| compound | space group | case | method | remark | separation of the neighboring tungsten atoms pulled apart most under tensile loading to 17.5% strain [Å] | separation of the neighboring tungsten atoms pulled apart most under tensile loading to 20% strain [Å] | separation of the neighboring tungsten atoms pulled apart most under tensile loading to 22.5% strain [Å] | separation of the neighboring tungsten atoms pulled apart most under tensile loading to 25% strain [Å] |
|---|---|---|---|---|---|---|---|---|
| W | Pm-3n | A15 structure, uniaxial tension along [110], all other stress components relaxed | DFT (r2SCAN) | past the first instability in r2SCAN | 3.239 | 3.287 | 3.332 | 3.373 |